{"compound": "Mo(110) with adsorbed Si(CH3)3", "method": "rev-vdW-DF2", "nearest surface Mo distance from adsorbate C [angstrom]": 2.63, "nearest surface Mo distance from adsorbate H [angstrom]": 2.12, "nearest surface Mo distance from adsorbate Si [angstrom]": 2.63, "d_max(C-Si) within the adsorbate [angstrom]": 1.93}